Relaxed structures from a DFT study of these cases:
- tetrakis(dimethylamido)hafnium adsorbed on a full inhibitor layer of FC6H4NH2 (bound by FC6H4NH2 + OH* → C6H5NF* + H2O; 3.3 per nm²) on amorphous HfO2 with 6.7 OH per nm²
- the reaction Hf(NMe2)4 → HfC8H24N4(H)* (in which the surface's O-H bond parts, with what it took from the surface in brackets; Hf(NMe2)4 = tetrakis(dimethylamido)hafnium) at a full inhibitor layer of FC6H4NH2 (bound by FC6H4NH2 + OH* → C6H5NF* + H2O; 3.3 per nm²) on amorphous HfO2 with 6.7 OH per nm²
- the reaction O-H* + Hf(NMe2)4 → O-Hf(NMe2)3* + HNMe2 (Hf(NMe2)4 = tetrakis(dimethylamido)hafnium) at a full inhibitor layer of FC6H4NH2 (bound by FC6H4NH2 + OH* → C6H5NF* + H2O; 3.3 per nm²) on amorphous HfO2 with 6.7 OH per nm²
- the reaction [C6H4FN]H* + Hf(NMe2)4 → [C6H4FN]Hf(NMe2)3* + HNMe2 (Hf(NMe2)4 = tetrakis(dimethylamido)hafnium) at a full inhibitor layer of FC6H4NH2 (bound by FC6H4NH2 + OH* → C6H5NF* + H2O; 3.3 per nm²) on amorphous HfO2 with 6.7 OH per nm²
- tetrakis(dimethylamido)hafnium adsorbed on a full inhibitor layer of FC6H4NH2 (bound by FC6H4NH2 + OH* → C6H5NF* + H2O; 3.3 per nm²), less one molecule per cell, on amorphous HfO2 with 6.7 OH per nm²
- the reaction Hf(NMe2)4 → HfC8H24N4(H)* (in which the surface's O-H bond parts, with what it took from the surface in brackets; Hf(NMe2)4 = tetrakis(dimethylamido)hafnium) at a full inhibitor layer of FC6H4NH2 (bound by FC6H4NH2 + OH* → C6H5NF* + H2O; 3.3 per nm²), less one molecule per cell, on amorphous HfO2 with 6.7 OH per nm²
- the reaction O-H* + Hf(NMe2)4 → O-Hf(NMe2)3* + HNMe2 (Hf(NMe2)4 = tetrakis(dimethylamido)hafnium) at a full inhibitor layer of FC6H4NH2 (bound by FC6H4NH2 + OH* → C6H5NF* + H2O; 3.3 per nm²), less one molecule per cell, on amorphous HfO2 with 6.7 OH per nm²
- the reaction [C6H4FN]H* + Hf(NMe2)4 → [C6H4FN]Hf(NMe2)3* + HNMe2 (Hf(NMe2)4 = tetrakis(dimethylamido)hafnium) at a full inhibitor layer of FC6H4NH2 (bound by FC6H4NH2 + OH* → C6H5NF* + H2O; 3.3 per nm²), less one molecule per cell, on amorphous HfO2 with 6.7 OH per nm²

They can include metastable forms and reference structures, such as a clean host or a free molecule. Learned potentials proposed many of the starting structures, and made any amorphous part.

A slab (C24F4H30Hf28N4O59), relaxed in r2SCAN+rVV10 with the first 49 atoms held:
149
Lattice="11.0452 0 0 -0.3012 10.8186 0 0 0 30" pbc="T T F"
H 3.936 6.808 6
O 4.147 7.473 6.655
H 0.503 1.544 7.021
H 2.618 3.776 7.005
O 1.034 0.885 7.479
O 1.971 3.436 7.627
H 6.892 8.544 7.691
O 1.544 9.102 7.87
O 9.528 8.735 8.066
Hf 3.057 7.979 8.209
H 4.377 10.627 8.22
O 2.018 6.307 8.3
O 4.565 9.685 8.312
O 6.901 8.257 8.61
Hf -0.088 9.996 8.559
O 10.165 4.413 8.75
Hf 2.333 1.742 8.914
O 4.261 1.958 8.916
Hf 1.026 4.792 8.981
H 6.879 6.044 8.958
O 9.872 0.572 9.287
O 6.962 5.309 9.578
O 7.571 2.533 9.751
Hf 8.725 8.243 9.782
O 1.72 0.124 9.932
Hf 5.617 9.168 10.042
O 1.548 3.061 10.13
Hf 8.717 4.309 10.109
O 3.958 7.954 10.117
Hf 5.618 2.347 10.356
O 9.403 6.454 10.389
O 10.53 9.066 10.431
O 5.564 0.263 10.567
Hf 8.797 1.012 10.78
O 7.66 9.826 10.836
O 0.983 5.385 10.872
O 5.046 4.194 10.951
O 6.887 7.56 10.973
O 9.74 2.813 11.216
Hf 6.206 5.764 11.69
O 1.466 8.172 11.661
Hf 0.733 10.249 11.7
Hf -0.152 6.857 11.828
Hf 0.517 3.438 11.92
O 7.726 4.499 11.956
O 4.279 2.079 12.061
O 6.846 1.814 12.203
Hf 3.387 7.977 12.179
O 5.192 9.052 12.168
O 9.983 0.182 12.251
O 4.18 6.146 12.344
O 1.01 1.496 12.368
O 10.267 5.042 12.606
O 2.796 10.199 12.595
Hf 5.147 0.32 12.67
Hf 4.049 3.972 12.819
O 9.403 8.122 12.827
Hf 7.376 8.69 12.753
O 2.048 4.078 13.142
O 6.794 6.861 13.453
O 6.712 10.458 13.475
Hf 7.416 3.173 13.566
O 5.802 4.364 13.609
O 0.442 9.909 13.736
O 0.407 6.838 13.91
Hf 10.764 1.06 13.992
O -0.053 3.141 14.196
O 8.835 1.763 14.279
O 3.02 8.102 14.262
O 4.491 0.046 14.631
O 3.813 2.738 14.573
Hf 10.253 5.127 14.591
Hf 10.146 8.606 14.764
Hf 2.247 10.059 14.77
O 6.443 1.863 14.897
O 8.272 4.691 14.906
O 7.836 8.719 14.936
Hf 7.837 0.203 15.141
O 1.538 1.218 15.112
Hf 1.895 3.326 15.055
O 3.259 5.211 15.166
Hf 7.458 6.618 15.335
Hf 1.914 6.786 15.355
O 9.558 10.511 15.358
O 9.511 6.819 15.567
O 0.791 4.968 15.832
O 0.984 8.614 15.839
Hf 4.719 1.626 15.927
O 5.907 6.082 16.426
H 8.236 2.372 16.529
H 6.486 3.484 16.719
N 3.215 0.097 16.896
O 3.032 3.101 16.944
O 5.564 3.327 16.948
Hf 4.33 5.05 16.897
N 6.578 0.3 16.996
H 2.405 0.681 17.093
O 2.85 6.635 17.207
H 4.384 8.689 17.157
H 5.833 10.311 17.428
C 8.36 1.894 17.497
H 7.411 8.525 17.628
N 7.733 7.562 17.673
H 2.71 2.989 17.844
C 7.515 0.844 17.903
H 9.58 9.493 17.901
H 10.034 3.167 17.99
H 2.788 7.195 17.986
H 7.017 7.008 18.133
C 4.112 9.152 18.102
C 3.309 10.302 18.096
C 9.384 2.362 18.315
C 8.992 7.466 18.33
C 9.871 8.542 18.336
H 8.675 5.417 18.891
C 9.373 6.247 18.887
C 0.093 8.401 18.89
H 0.805 9.217 18.886
H 6.601 3.929 18.968
N 4.189 5.124 19.008
C 7.706 0.318 19.192
C 3.244 0.026 19.34
H 5.119 7.658 19.309
C 4.54 8.574 19.298
H 2.61 0.908 19.368
H 3.335 5.549 19.352
C 10.632 6.097 19.447
C 0.443 7.182 19.429
H 6.744 10.352 19.548
C 9.551 1.791 19.559
C 6.315 4.333 19.931
H -0.101 5.161 19.895
C 8.714 0.787 20.019
F 1.691 7.039 19.955
C 5.056 4.943 20.079
F 10.543 2.243 20.36
C 4.168 9.157 20.495
C 3.368 10.285 20.535
H 8.147 3.724 20.896
H 8.857 0.38 21.012
C 7.181 4.199 21.01
C 4.708 5.4 21.364
H 3.745 5.881 21.506
H 3.086 10.712 21.488
F 4.585 8.61 21.653
C 6.798 4.672 22.249
C 5.567 5.271 22.443
F 7.646 4.546 23.295
H 5.294 5.637 23.424

A slab (C32F4H54Hf29N8O59), relaxed in r2SCAN+rVV10 with the first 49 atoms held:
186
Lattice="11.0452 0 0 -0.3012 10.8186 0 0 0 35" pbc="T T F"
H 3.936 6.808 6
O 4.147 7.473 6.655
H 0.503 1.544 7.021
H 2.618 3.776 7.005
O 1.034 0.885 7.479
O 1.971 3.436 7.627
H 6.892 8.544 7.691
O 1.544 9.102 7.869
O 9.528 8.735 8.066
Hf 3.057 7.979 8.209
H 4.377 10.627 8.22
O 2.018 6.307 8.3
O 4.565 9.685 8.311
O 6.901 8.257 8.61
Hf -0.088 9.996 8.559
O 10.165 4.413 8.75
Hf 2.333 1.742 8.914
O 4.261 1.958 8.916
Hf 1.026 4.792 8.981
H 6.879 6.044 8.958
O 9.872 0.572 9.287
O 6.962 5.309 9.578
O 7.571 2.533 9.751
Hf 8.725 8.243 9.782
O 1.72 0.124 9.932
Hf 5.617 9.168 10.042
O 1.548 3.061 10.13
Hf 8.717 4.309 10.109
O 3.958 7.954 10.117
Hf 5.618 2.347 10.356
O 9.403 6.454 10.389
O 10.53 9.066 10.431
O 5.564 0.263 10.567
Hf 8.797 1.012 10.78
O 7.66 9.826 10.836
O 0.983 5.385 10.872
O 5.046 4.194 10.951
O 6.887 7.56 10.973
O 9.74 2.813 11.216
Hf 6.206 5.764 11.69
O 1.466 8.172 11.661
Hf 0.733 10.249 11.7
Hf -0.152 6.857 11.828
Hf 0.517 3.438 11.92
O 7.726 4.499 11.956
O 4.279 2.079 12.061
O 6.846 1.814 12.203
Hf 3.387 7.977 12.179
O 5.192 9.052 12.168
O 9.984 0.187 12.261
O 4.177 6.154 12.333
O 1.013 1.5 12.376
O 10.276 5.042 12.616
O 2.794 10.205 12.596
Hf 5.116 0.316 12.668
Hf 4.024 3.991 12.782
O 9.398 8.116 12.813
Hf 7.363 8.689 12.753
O 2.032 4.111 13.147
O 6.775 6.858 13.456
O 6.682 10.456 13.469
Hf 7.392 3.17 13.579
O 5.787 4.368 13.587
O 0.446 9.905 13.74
O 0.388 6.857 13.921
Hf 10.785 1.071 14.005
O -0.041 3.141 14.248
O 8.845 1.774 14.284
O 3.023 8.119 14.26
O 3.816 2.747 14.459
O 4.475 0.096 14.64
Hf 10.259 5.119 14.6
Hf 10.126 8.588 14.745
Hf 2.248 10.085 14.782
O 8.271 4.681 14.901
O 7.85 8.713 14.905
O 6.459 1.891 14.989
Hf 7.853 0.206 15.104
O 1.572 1.204 15.126
Hf 1.946 3.352 15.111
O 3.28 5.252 15.176
Hf 7.419 6.565 15.331
Hf 1.914 6.802 15.345
O 9.569 10.511 15.367
O 9.482 6.811 15.592
O 0.799 5.005 15.841
Hf 4.638 1.75 15.9
O 0.987 8.619 15.864
O 5.895 5.958 16.429
H 8.282 2.363 16.678
O 3.109 3.115 16.844
N 3.293 0.139 16.926
H 6.5 3.473 16.894
Hf 4.249 4.945 16.945
N 6.891 0.11 17.052
O 5.578 3.286 17.097
H 2.571 0.815 17.169
O 2.798 6.606 17.237
H 4.075 8.544 17.318
H 7.438 8.674 17.345
H 6.047 10.171 17.451
N 7.597 7.707 17.619
H 9.765 9.251 17.551
C 8.271 1.992 17.701
C 7.565 0.813 18.031
H 2.633 7.182 17.987
H 6.756 7.306 18.021
C 3.551 10.472 18.107
C 9.834 8.417 18.245
C 4.064 9.169 18.204
H 1.076 1.559 18.267
H 9.459 3.646 18.403
C 8.745 7.565 18.431
C 8.939 2.732 18.664
H 0.849 8.815 18.726
H 1.951 3.616 18.811
C -0.02 8.196 18.922
H 3.748 1.534 19.138
N 4.136 5.246 19.1
C 3.978 0.476 19.247
C 0.867 1.203 19.279
H 3.388 5.898 19.302
H 1.381 0.257 19.439
C 7.599 0.385 19.369
H 10.84 1.05 19.372
C 8.835 6.521 19.353
C 4.537 8.661 19.413
H 5.971 3.323 19.529
H 0.33 3.878 19.505
H 7.983 5.868 19.52
H 4.893 7.638 19.485
H 6.785 10.29 19.644
C 1.351 3.58 19.723
C 0.049 7.141 19.81
C 8.919 2.262 19.957
C 10.017 6.309 20.057
C 8.274 1.108 20.337
N 1.355 2.196 20.276
C 4.737 4.925 20.291
H 2.334 1.961 20.438
C 5.704 3.901 20.408
H 1.771 4.266 20.461
F 1.225 6.907 20.459
C 4.528 9.474 20.532
C 4.14 10.8 20.457
H 10.104 5.506 20.779
F 9.645 2.954 20.927
H 4.546 0.624 21.323
H 8.307 0.778 21.366
H 3.669 6.426 21.417
C 4.407 5.632 21.474
H 9.65 9.802 21.472
C 6.305 3.627 21.631
H 0.287 10.338 21.567
H 7.029 2.829 21.722
F 4.98 8.991 21.715
C 10.426 10.156 22.165
Hf 0.458 2.082 22.382
H 3.15 3.256 22.411
C 5.965 4.363 22.75
C 5.02 5.368 22.69
H 4.254 1.959 22.84
N 10.324 0.537 22.886
H 10.671 9.333 22.851
C 3.319 2.451 23.136
H 9.294 4.997 23.055
H 0.554 5.917 23.125
N 2.211 1.513 23.179
N 0.049 3.875 23.203
H 9.065 3.272 23.303
H 1.93 4.823 23.275
H 8.041 10.709 23.268
H 3.092 10.612 23.515
C 9.706 4.117 23.569
C 0.898 4.983 23.591
H 4.768 5.934 23.579
C 9.223 0.295 23.79
F 6.558 4.069 23.942
C 2.548 0.338 23.959
H 1.396 10.479 24.022
H 3.502 2.924 24.111
H 8.925 1.215 24.295
H 9.598 4.28 24.649
H 9.198 10.38 24.558
H 0.895 5.132 24.679
H 2.837 0.614 24.981

A slab (C32F4H54Hf29N8O59), relaxed in r2SCAN+rVV10 with the first 49 atoms held:
186
Lattice="11.0452 0 0 -0.3012 10.8186 0 0 0 35" pbc="T T F"
H 3.936 6.808 6
O 4.147 7.473 6.655
H 0.503 1.544 7.021
H 2.618 3.776 7.005
O 1.034 0.885 7.479
O 1.971 3.436 7.627
H 6.892 8.544 7.691
O 1.544 9.102 7.869
O 9.528 8.735 8.066
Hf 3.057 7.979 8.209
H 4.377 10.627 8.22
O 2.018 6.307 8.3
O 4.565 9.685 8.311
O 6.901 8.257 8.61
Hf -0.088 9.996 8.559
O 10.165 4.413 8.75
Hf 2.333 1.742 8.914
O 4.261 1.958 8.916
Hf 1.026 4.792 8.981
H 6.879 6.044 8.958
O 9.872 0.572 9.287
O 6.962 5.309 9.578
O 7.571 2.533 9.751
Hf 8.725 8.243 9.782
O 1.72 0.124 9.932
Hf 5.617 9.168 10.042
O 1.548 3.061 10.13
Hf 8.717 4.309 10.109
O 3.958 7.954 10.117
Hf 5.618 2.347 10.356
O 9.403 6.454 10.389
O 10.53 9.066 10.431
O 5.564 0.263 10.567
Hf 8.797 1.012 10.78
O 7.66 9.826 10.836
O 0.983 5.385 10.872
O 5.046 4.194 10.951
O 6.887 7.56 10.973
O 9.74 2.813 11.216
Hf 6.206 5.764 11.69
O 1.466 8.172 11.661
Hf 0.733 10.249 11.7
Hf -0.152 6.857 11.828
Hf 0.517 3.438 11.92
O 7.726 4.499 11.956
O 4.279 2.079 12.061
O 6.846 1.814 12.203
Hf 3.387 7.977 12.179
O 5.192 9.052 12.168
O 9.983 0.188 12.261
O 4.176 6.154 12.332
O 1.013 1.5 12.375
O 10.275 5.042 12.615
O 2.795 10.205 12.595
Hf 5.116 0.315 12.669
Hf 4.023 3.991 12.782
O 9.398 8.117 12.813
Hf 7.362 8.689 12.753
O 2.032 4.112 13.147
O 6.775 6.858 13.455
O 6.681 10.455 13.471
Hf 7.39 3.169 13.58
O 5.786 4.368 13.587
O 0.446 9.906 13.739
O 0.388 6.857 13.921
Hf 10.785 1.071 14.005
O -0.041 3.142 14.248
O 8.844 1.774 14.283
O 3.023 8.118 14.259
O 3.814 2.748 14.459
O 4.474 0.098 14.64
Hf 10.258 5.12 14.599
Hf 10.127 8.588 14.745
Hf 2.248 10.085 14.782
O 8.271 4.682 14.899
O 7.85 8.714 14.905
O 6.456 1.89 14.992
Hf 7.854 0.207 15.105
O 1.574 1.204 15.124
Hf 1.944 3.354 15.112
O 3.279 5.252 15.177
Hf 7.42 6.565 15.331
Hf 1.915 6.801 15.345
O 9.57 10.512 15.364
O 9.483 6.81 15.592
O 0.798 5.006 15.841
Hf 4.631 1.752 15.901
O 0.988 8.621 15.862
O 5.893 5.959 16.425
H 8.288 2.381 16.663
O 3.105 3.118 16.845
N 3.293 0.133 16.925
H 6.497 3.463 16.908
Hf 4.249 4.947 16.946
N 6.923 0.115 17.065
O 5.571 3.285 17.101
H 2.561 0.796 17.171
O 2.797 6.612 17.237
H 4.113 8.551 17.297
H 7.413 8.663 17.336
H 9.731 9.288 17.52
H 6.077 10.183 17.476
N 7.595 7.703 17.618
C 8.274 2.026 17.691
C 7.583 0.842 18.035
H 2.646 7.208 17.974
H 6.763 7.288 18.025
C 3.558 10.465 18.103
C 9.815 8.472 18.234
C 4.092 9.17 18.189
H 1.236 1.68 18.276
H 9.43 3.709 18.374
C 8.743 7.603 18.437
C 8.923 2.792 18.648
H 0.818 8.927 18.715
H 1.881 3.814 18.787
C -0.039 8.296 18.925
N 4.149 5.265 19.097
C 3.968 0.461 19.25
H 3.712 1.513 19.152
H 10.881 1.28 19.278
C 0.919 1.374 19.276
H 3.414 5.934 19.29
C 7.613 0.437 19.381
C 8.848 6.588 19.389
C 4.58 8.662 19.393
H 1.367 0.412 19.519
H 0.257 4.013 19.492
H 4.954 7.646 19.457
H 5.958 3.323 19.557
H 8.008 5.922 19.57
C 1.291 3.764 19.705
H 6.81 10.339 19.667
C 0.046 7.267 19.841
C 8.903 2.341 19.948
C 10.029 6.421 20.106
C 8.273 1.183 20.341
N 1.36 2.388 20.271
C 4.747 4.955 20.292
H 2.348 2.202 20.443
C 5.699 3.92 20.426
H 1.686 4.474 20.433
F 1.222 7.075 20.503
C 4.561 9.468 20.516
C 4.143 10.785 20.455
F 9.613 3.06 20.912
H 10.13 5.64 20.85
H 4.535 0.602 21.327
H 8.306 0.869 21.374
H 3.699 6.49 21.393
C 4.428 5.687 21.463
H 9.574 9.908 21.545
H 0.213 10.441 21.571
C 6.295 3.657 21.654
F 5.026 8.985 21.694
H 7.004 2.847 21.76
C 10.372 10.282 22.203
Hf 0.431 2.225 22.365
H 3.147 3.365 22.393
C 5.037 5.435 22.684
H 4.225 2.036 22.792
C 5.966 4.417 22.76
N 10.296 0.688 22.895
H 10.634 9.482 22.908
C 3.308 2.549 23.108
H 9.3 5.18 23.065
N 2.178 1.64 23.165
N 0.028 4.015 23.192
H 0.587 6.046 23.166
H 8.309 0.086 23.324
H 9.031 3.455 23.261
H 1.931 4.912 23.312
H 3.018 10.714 23.517
C 9.688 4.277 23.556
C 0.899 5.093 23.616
H 4.792 6.019 23.563
C 9.206 0.486 23.821
C 2.491 0.468 23.958
F 6.553 4.133 23.958
H 1.322 10.632 24.037
H 3.518 3.009 24.083
H 8.932 1.422 24.309
H 9.577 4.411 24.64
H 9.18 10.583 24.602
H 0.883 5.219 24.707
H 2.795 0.752 24.975

A slab (C32F4H54Hf29N8O59), relaxed in r2SCAN+rVV10 with the first 49 atoms held:
186
Lattice="11.0452 0 0 -0.3012 10.8186 0 0 0 35" pbc="T T F"
H 3.936 6.808 6
O 4.147 7.473 6.655
H 0.503 1.544 7.021
H 2.618 3.776 7.005
O 1.034 0.885 7.479
O 1.971 3.436 7.627
H 6.892 8.544 7.691
O 1.544 9.102 7.869
O 9.528 8.735 8.066
Hf 3.057 7.979 8.209
H 4.377 10.627 8.22
O 2.018 6.307 8.3
O 4.565 9.685 8.311
O 6.901 8.257 8.61
Hf -0.088 9.996 8.559
O 10.165 4.413 8.75
Hf 2.333 1.742 8.914
O 4.261 1.958 8.916
Hf 1.026 4.792 8.981
H 6.879 6.044 8.958
O 9.872 0.572 9.287
O 6.962 5.309 9.578
O 7.571 2.533 9.751
Hf 8.725 8.243 9.782
O 1.72 0.124 9.932
Hf 5.617 9.168 10.042
O 1.548 3.061 10.13
Hf 8.717 4.309 10.109
O 3.958 7.954 10.117
Hf 5.618 2.347 10.356
O 9.403 6.454 10.389
O 10.53 9.066 10.431
O 5.564 0.263 10.567
Hf 8.797 1.012 10.78
O 7.66 9.826 10.836
O 0.983 5.385 10.872
O 5.046 4.194 10.951
O 6.887 7.56 10.973
O 9.74 2.813 11.216
Hf 6.206 5.764 11.69
O 1.466 8.172 11.661
Hf 0.733 10.249 11.7
Hf -0.152 6.857 11.828
Hf 0.517 3.438 11.92
O 7.726 4.499 11.956
O 4.279 2.079 12.061
O 6.846 1.814 12.203
Hf 3.387 7.977 12.179
O 5.192 9.052 12.168
O 9.997 0.189 12.243
O 4.167 6.142 12.344
O 1.019 1.511 12.371
O 10.285 5.045 12.614
O 2.797 10.203 12.587
Hf 5.167 0.313 12.674
Hf 4.029 3.974 12.785
O 9.385 8.102 12.837
Hf 7.36 8.703 12.769
O 2.036 4.123 13.164
O 6.732 6.872 13.442
O 6.682 10.433 13.536
Hf 7.387 3.162 13.593
O 5.779 4.365 13.606
O 0.441 9.899 13.728
O 0.388 6.861 13.936
Hf 10.79 1.066 13.992
O -0.05 3.161 14.249
O 3.008 8.107 14.247
O 8.848 1.76 14.272
O 3.788 2.763 14.519
O 4.486 0.095 14.61
Hf 10.268 5.149 14.601
O 8.281 4.708 14.822
Hf 10.142 8.581 14.772
Hf 2.247 10.107 14.753
O 6.444 1.861 14.963
O 7.85 8.674 14.969
O 1.558 1.216 15.094
Hf 1.895 3.373 15.096
Hf 7.913 0.231 15.191
O 3.233 5.165 15.323
Hf 7.419 6.562 15.281
O 9.602 10.507 15.334
Hf 1.955 6.825 15.393
O 9.474 6.806 15.666
Hf 4.649 1.725 15.888
O 0.786 5.028 15.878
O 0.956 8.605 15.868
H 4.915 9.001 16.3
H 9.027 2.591 16.397
O 6.019 6.132 16.56
N 3.297 0.045 16.799
O 3.052 3.033 16.903
O 5.531 3.338 17.017
H 6.495 3.41 16.988
Hf 4.341 5.098 17.053
O 3.218 7.012 17.058
N 7.458 0.581 17.243
H 3.679 7.845 17.247
H 2.52 0.446 17.32
C 4.853 9.327 17.337
C 8.806 2.602 17.459
H 9.3 7.083 17.678
C 3.91 10.304 17.707
H 2.736 2.818 17.8
H 10.022 4.358 17.813
H 9.464 9.585 17.767
H 6.765 10.681 17.839
C 7.983 1.605 18.015
H 6.451 8.017 18.023
H 0.539 7.142 18.125
C 9.373 3.602 18.247
C 5.731 8.785 18.283
H 1.291 5.59 18.572
N 8.809 7.139 18.564
C 9.494 9.441 18.843
H 2.749 7.275 18.878
N 3.746 4.972 19.016
H 8.788 6.241 19.023
C 0.929 6.54 18.955
H 1.4 9.156 18.954
C 3.923 10.768 19.029
H 1.398 3.635 19.112
H 10.326 0.672 19.231
H 3.515 0.714 19.323
C 7.736 1.673 19.401
C 9.21 8.188 19.393
H 6.141 5.703 19.51
C 9.115 3.603 19.602
N 2.04 7.249 19.613
C 5.678 9.26 19.579
C 2.192 3.193 19.709
C 3.485 3.786 19.689
H 0.122 6.381 19.665
C 9.804 10.52 19.658
H 7.106 0.921 19.857
C 1.633 8.64 19.892
C 4.792 10.249 19.964
C 8.305 2.651 20.194
F 9.64 4.591 20.376
H 2.424 9.15 20.43
C 4.463 3.155 20.508
H 5.482 3.508 20.452
C 6.493 5.778 20.539
H 0.74 8.631 20.509
F 6.546 8.806 20.494
C 1.856 2.173 20.596
H 7.178 6.625 20.612
H 0.848 1.784 20.653
H 7.074 4.871 20.765
C 9.289 8.031 20.782
C 9.794 10.348 21.031
H 4.791 10.599 20.986
Hf 3.391 6.07 21.132
H 9.127 7.055 21.223
H 8.134 2.679 21.263
C 4.124 2.174 21.422
H 0.616 5.316 21.384
C 2.818 1.714 21.471
N 5.394 5.925 21.459
C 9.552 9.116 21.608
F 10.33 0.596 21.832
H 4.86 1.769 22.108
H 0.556 3.814 22.286
C 0.944 4.843 22.315
N 3.287 7.749 22.336
F 2.489 0.769 22.382
N 2.38 4.876 22.438
H 5.248 8.486 22.425
H 1.203 7.416 22.513
H 9.589 9.008 22.685
C 5.893 5.908 22.821
H 3.989 9.691 22.782
C 4.279 8.635 22.896
H 1.707 9.07 22.852
H 6.674 6.668 22.973
C 2.002 8.015 22.959
H 6.34 4.931 23.067
H 0.436 5.366 23.143
H 5.095 6.108 23.538
H 3.906 4.198 23.706
C 2.823 4.323 23.696
H 2.379 3.333 23.873
H 2.018 7.789 24.037
H 4.398 8.473 23.981
H 2.545 4.962 24.551

A slab (C30F4H47Hf29N7O59), relaxed in r2SCAN+rVV10 with the first 49 atoms held:
176
Lattice="11.0452 0 0 -0.3012 10.8186 0 0 0 35" pbc="T T F"
H 3.936 6.808 6
O 4.147 7.473 6.655
H 0.503 1.544 7.021
H 2.618 3.776 7.005
O 1.034 0.885 7.479
O 1.971 3.436 7.627
H 6.892 8.544 7.691
O 1.544 9.102 7.869
O 9.528 8.735 8.066
Hf 3.057 7.979 8.209
H 4.377 10.627 8.22
O 2.018 6.307 8.3
O 4.565 9.685 8.311
O 6.901 8.257 8.61
Hf -0.088 9.996 8.559
O 10.165 4.413 8.75
Hf 2.333 1.742 8.914
O 4.261 1.958 8.916
Hf 1.026 4.792 8.981
H 6.879 6.044 8.958
O 9.872 0.572 9.287
O 6.962 5.309 9.578
O 7.571 2.533 9.751
Hf 8.725 8.243 9.782
O 1.72 0.124 9.932
Hf 5.617 9.168 10.042
O 1.548 3.061 10.13
Hf 8.717 4.309 10.109
O 3.958 7.954 10.117
Hf 5.618 2.347 10.356
O 9.403 6.454 10.389
O 10.53 9.066 10.431
O 5.564 0.263 10.567
Hf 8.797 1.012 10.78
O 7.66 9.826 10.836
O 0.983 5.385 10.872
O 5.046 4.194 10.951
O 6.887 7.56 10.973
O 9.74 2.813 11.216
Hf 6.206 5.764 11.69
O 1.466 8.172 11.661
Hf 0.733 10.249 11.7
Hf -0.152 6.857 11.828
Hf 0.517 3.438 11.92
O 7.726 4.499 11.956
O 4.279 2.079 12.061
O 6.846 1.814 12.203
Hf 3.387 7.977 12.179
O 5.192 9.052 12.168
O 9.993 0.185 12.244
O 4.172 6.143 12.342
O 1.018 1.508 12.371
O 10.286 5.049 12.612
O 2.799 10.198 12.583
Hf 5.159 0.308 12.673
Hf 4.031 3.982 12.789
O 9.387 8.101 12.832
Hf 7.359 8.713 12.766
O 2.035 4.117 13.152
O 6.734 6.875 13.435
O 6.674 10.433 13.545
Hf 7.385 3.152 13.597
O 5.783 4.354 13.614
O 0.449 9.902 13.728
O 0.388 6.863 13.942
Hf 10.784 1.063 13.988
O -0.06 3.161 14.23
O 8.844 1.751 14.287
O 3.015 8.115 14.259
O 3.781 2.767 14.521
O 4.474 0.101 14.607
Hf 10.279 5.155 14.597
O 8.291 4.714 14.8
Hf 10.147 8.577 14.762
Hf 2.249 10.098 14.764
O 6.453 1.845 15.007
O 7.862 8.672 14.959
O 1.545 1.229 15.099
Hf 1.88 3.36 15.07
Hf 7.92 0.218 15.212
O 3.29 5.207 15.237
Hf 7.433 6.561 15.261
O 9.613 10.499 15.328
Hf 1.961 6.828 15.413
O 9.477 6.804 15.674
Hf 4.631 1.721 15.888
O 0.813 5.017 15.858
O 0.956 8.611 15.868
H 4.645 8.797 16.291
H 8.838 2.754 16.357
O 6.018 6.087 16.518
N 3.304 0.077 16.805
O 3.02 3.086 16.895
O 5.494 3.326 17.035
H 6.46 3.39 17.024
Hf 4.328 5.106 16.976
O 3.075 6.856 17.156
N 7.612 0.559 17.293
C 4.759 9.231 17.279
H 2.544 0.455 17.365
C 8.625 2.773 17.42
H 9.449 4.761 17.67
H 9.378 7.596 17.686
H 9.918 10.054 17.724
C 3.973 10.324 17.665
H 2.717 2.867 17.787
H 6.215 7.771 17.921
H 6.994 10.632 17.905
C 8.007 1.66 18.03
H 2.863 7.267 18.047
C 8.977 3.907 18.148
H 0.562 7.449 18.174
C 5.632 8.642 18.184
N 8.853 7.741 18.539
H 1.073 5.867 18.772
C 9.817 9.956 18.799
C 4.479 0.06 18.935
N 3.818 4.886 19.023
H 8.733 6.867 19.034
C 0.886 6.906 19.073
H 1.621 9.51 19.128
H 3.904 0.929 19.227
H 10.808 1.145 19.188
C 7.832 1.724 19.427
H 1.695 3.287 19.426
C 9.308 8.779 19.354
C 8.733 3.929 19.506
C 5.725 9.162 19.46
C 10.456 0.212 19.613
N 2.097 7.512 19.627
C 3.784 3.717 19.795
H 0.059 6.926 19.789
C 5.031 10.289 19.848
H 7.419 0.865 19.94
C 2.59 2.972 19.961
C 1.845 8.893 20.008
C 8.193 2.84 20.162
F 9.027 5.056 20.22
H 5.821 3.857 20.439
F 6.533 8.57 20.353
H 2.716 9.317 20.506
C 4.888 3.329 20.581
Hf 3.25 6.111 20.611
C 9.211 8.678 20.747
H 0.985 8.965 20.684
H 0.375 4.969 20.78
C 2.485 1.959 20.906
H 5.147 10.678 20.851
C 10.28 0.099 20.979
H 1.559 1.425 21.061
H 8.066 2.87 21.238
H 8.85 7.755 21.186
H 6.546 5.827 21.251
C 4.788 2.332 21.54
C 9.524 9.753 21.565
C 3.585 1.667 21.689
F 10.536 1.174 21.772
C 0.684 4.83 21.816
N 4.755 6.796 21.76
H 0.589 3.756 22.044
N 2.031 5.3 22.041
C 6.1 6.379 22.081
H 5.631 2.068 22.169
H 6.744 7.241 22.285
H -0.047 5.361 22.445
H 3.198 8.025 22.495
H 4.801 8.77 22.538
F 3.49 0.684 22.613
H 9.428 9.69 22.641
C 4.265 7.819 22.667
H 6.118 5.735 22.974
C 2.449 5 23.397
H 2.335 3.928 23.616
H 3.497 5.26 23.552
H 4.363 7.514 23.719
H 1.846 5.545 24.14
